Computed values

Formula	Space group	Theory	Remark	top zone-centre optical mode [cm^-1]
trigonal ordered Ga0.75Al0.25Sb0.25As0.75	No. 156	DFT-PBEsol	without LO-TO splitting	352